Crystal; Space group; System; Method; Remark; Result; experiment
La₂Sb(1 0 0); Pnma; 10.3-Å-thick slab; GGA-PBEsol; -; E_surf 0.98 J/m2; -
Pd₄Te; P4̄2₁c; -; TM; -; average DOS within approximately ±0.4 eV of the Fermi level 0.456 states/eV per atom; -
BaAl₂O₄; P2₁/m; -; LMBJ; -; calculated bandgap energy 5.70 eV; BaAl2O4 (P63): band gap = 5.8 eV (approximate)
Rh2AgZn3; P4/mmm; -; GGA-PBEsol; -; bulk modulus B 161 GPa; -
Sn₂TiTe₅Se; Cm; -; r²SCAN+rVV10; -; average DOS within approximately ±0.4 eV of the Fermi level 0.626 states/eV per atom; -
Pt2ZnGa2; -; (100) film, about 14 Å thick (on the ordered crystal's own axes), with Al for the outermost Ga; HISS; -; E_vac − EF 4.89 eV; -
GeSe₂; I4̄2d; Cu substituting for Ge (CuGe), 1 out of 10; DFT-LDA; -; "calculated largest eigenvalue gap in the neighborhood of the Fermi level 1.146 eV; calculated highest occupied to lowest unoccupied eigenvalue gap 0.000 eV"; undoped GeSe2 (amorphous): optical gap = 2.2 eV (optical absorption)
Cu₂MoBr₆; R3̄; -; rVV10; -; "elastic constant C13 10.33 GPa; elastic constant C33 33.31 GPa; elastic constant C44 5.48 GPa; largest on-site spin moment 1.793 Bohr magnetons; VRH Poisson's ratio 0.344"; -
Hf₂RhAl₃; R3̄m; neutral Al on the Rh site (AlRh), 24-atom supercell, referenced to the pure elements; PET-MAD-S 1.6 (machine-learned potential); -; energy of formation 1.20 eV; -
CuInAl₄O₈; F4̄3m; neutral Cu on the Al site (CuAl), 56-atom supercell; HSE; -; "calculated largest eigenvalue gap in the neighborhood of the Fermi level 0.809 eV; calculated highest occupied to lowest unoccupied eigenvalue gap 0.514 eV; total spin moment per cell 2 Bohr magnetons; largest on-site spin moment 0.512 Bohr magnetons"; -
YbZnPb(101̄0); P6₃mc; 12.2-Å-thick slab; GAM; doubtful; average DOS within approximately ±0.2 eV of the Fermi level 0.518 states/eV per atom; -
KPtF6; R-3; (11-20) surface, 7.4 Å film; r²SCAN; -; E_surf 0.14 J/m2; -